Calculated properties

| formula | symmetry | system | theory | intragrain lattice thermal conductivity along a for a grain size of 100 nm [W m⁻¹ K⁻¹] | single-grain lattice thermal conductivity κl (b axis, 100 nm grain) [W m⁻¹ K⁻¹] | single-grain lattice thermal conductivity κl (c axis, 100 nm grain) [W m⁻¹ K⁻¹] |
|---|---|---|---|---|---|---|
| orthorhombic BaCdO2 | Pnma, orthorhombic | at 300 kelvin | DFT-r2SCAN | 2.6 | 3.0 | 2.5 |
| rhombohedral Ca3MgMnO6 | R-3c, rhombohedral | at 300 kelvin | r2SCAN+U | 4.6 | 4.6 | 7.3 |
| GaAl2N3 | Cc | at 300 K | DFT-r2SCAN | 28 | 23 | 31 |
| RbTbSe2 | R-3m | at 600 K | r2SCAN+rVV10 | 1.6 | 1.6 | 0.89 |
| tetragonal Ag2MgGeTe4 | I-42m, tetragonal | at 300 kelvin | r2SCAN+rVV10 | 0.79 | 0.79 | 0.49 |
| Ba2CaAg2S4 | C2/m | at 300 K | r2SCAN+rVV10 | 0.73 | 1.2 | 0.70 |
| Ba2Zr3O8 | C2/m | at 300 K | DFT-r2SCAN | 2.4 | 3.2 | 3.6 |
| orthorhombic Mg2ZnSe2S | Cmc21, orthorhombic | at 300 kelvin | DFT-r2SCAN | 4.5 | 4.8 | 5.4 |
| monoclinic CuMn(PO4)2 | P21/m, monoclinic | at 600 kelvin | r2SCAN+U | 0.85 | 2.4 | 1.8 |
| monoclinic Ba5Bi2O10 | Cc, monoclinic | at 300 kelvin | DFT-r2SCAN | 0.68 | 0.67 | 0.76 |
| monoclinic BaAl4Se7 | Pc, monoclinic | at 300 kelvin | r2SCAN+rVV10 | 0.55 | 0.47 | 0.44 |
| orthorhombic Al4SnO7 | Pmn21, orthorhombic | at 300 kelvin | DFT-r2SCAN | 3.4 | 4.9 | 5.2 |